Simulation summary

Formula & Space group & Theory & Volume [Å³/atom] \\
\hline
YPd$_2$Si$_2$ & I4/mmm & LAK & 17.5 \\